Computed values

Formula; Space group; Case; Method; Remark; Result
AcZnTaO5; No. 15; -; HSE06 hybrid DFT; -; "calculated least direct gap 5.17 eV; calculated band gap with spin-orbit coupling 5.08 eV; calculated least direct gap with spin-orbit coupling 5.08 eV"
Al5Si; No. 65; -; r2SCAN meta-GGA; metallic, and in good metals electrons carry most of the heat; "electronic thermal conductivity by Wiedemann Franz at 300 K 150 W/(m K); bulk over shear modulus 2.91; longitudinal sound speed 6.78 km/s; transverse sound speed 3.29 km/s; mean sound speed 3.70 km/s; Debye temperature 442 K; minimum lattice thermal conductivity 1.2 W/(m K)"
FeZn7; Fm-3m; -; r2SCAN meta-GGA; -; states at the Fermi level 0.28 per eV per atom
BaMnSn2Se4; No. 63; 119Sn Mössbauer parameters; r2SCAN+rVV10; -; "isomer shift against CaSnO3 or SnO2 (Sn) 3.85 mm/s; quadrupole splitting (Sn) -0.25 mm/s; field gradient Vzz (Sn) 2.95 ×10²¹ V/m²; field gradient's asymmetry (Sn) 0.29"
C10H28Co2N2O18; No. 2; -; r2SCAN+U+rVV10 shifted to the HSE06 gap; -; "onset of direct absorption at 1 per μm 5.29 eV; calculated onset above band gap 0.34 eV; onset of direct absorption at 10 per μm 6.88 eV; direct absorption at 589 nm 0.00 per μm; efficiency of an ideal solar cell 0.5 μm thick by direct absorption 0.0 %"
ZrRhPdIn; F-43m; -; r2SCAN meta-GGA; -; volume 17.4 Å³/atom
AgGa2Al; No. 156; -; r2SCAN meta-GGA; -; formation energy 0.10 eV/atom
La3Rh3Ga2; No. 63; -; r2SCAN meta-GGA; -; "unscreened plasma energy of free electrons 2.59 eV; least unscreened plasma energy over polarisations 1.66 eV; lowest plasmon 12.80 eV; sunlight absorbed by an opaque piece 41 %; daylight through a 10 nm film 24 %; width of hyperbolic range 0.00 eV"
La2Rh4GeSi3; No. 115; -; r2SCAN meta-GGA; -; "nearest neighbours (Rh–Si) 2.44 Å; nearest neighbours (Rh–Ge) 2.48 Å; nearest neighbours (La–Rh) 3.20 Å"
Rb2K3NpS6; C2/m; -; r2SCAN+rVV10; -; calculated least direct gap with spin-orbit coupling 0.41 eV
C4H6ClNO6S2; No. 19; -; r2SCAN+rVV10; -; "electrons per atom (filled shells, C 2p) 2.7; band centre from the valence band top (filled shells, C 2p) -4.70 eV; electrons per atom (filled shells, H 1s) 0.6; band centre from the valence band top (filled shells, H 1s) -4.70 eV; electrons per atom (filled shells, O 2p) 4.7; band centre from the valence band top (filled shells, O 2p) -2.92 eV"
CdBiSb; P-1; -; r2SCAN+rVV10; -; "permittivity at 633 nm (ε1) -4.5; permittivity at 633 nm (ε2) 32"
MgGa2TeO6; No. 15; -; r2SCAN meta-GGA; -; "mean Bader charge (Mg) 1.77 e; mean Bader charge (Ga) 1.95 e; mean Bader charge (Te) 2.43 e; mean Bader charge (O) -1.35 e"
CaCoSi3; No. 107; -; r2SCAN meta-GGA; -; volume 15.7 Å³/atom
CsInThBr6; P-31c; -; r2SCAN+rVV10; -; "electrons per atom (filled shells, Cs 5p) 6.0; band centre from the valence band top (filled shells, Cs 5p) -7.32 eV; electrons per atom (filled shells, In 5s) 2.0; band centre from the valence band top (filled shells, In 5s) -2.16 eV; electrons per atom (filled shells, In 5p) 0.7; electrons per atom (filled shells, Th 6d) 2.1"
SrAu2Ga3; No. 12; -; r2SCAN meta-GGA; -; "mean Bader charge (Sr) 1.43 e; mean Bader charge (Au) -1.14 e; mean Bader charge (Ga) 0.28 e"